Simulation summary

Compound & Space group & Functional & Calculated smallest direct gap [eV] \\
\hline
TiSi3Ge4 & P-43m & HSEsol & 1.336 \\
rhombohedral Al3ScZn2O8 & R-3m & optB86b-vdW & 3.710 \\